Simulation summary

tetragonal barium titanate (space group P4mm, no. 99) by HSE06 → chain-to-chain alternation penalty (X, HSE06) 0.86 eV/Å², X-point cost of antiphase displacements within a chain from HSE06 29.1 eV/Å², lowest tilt-mode force constant (HSE06) 2.32 eV/Å² for each anion that moves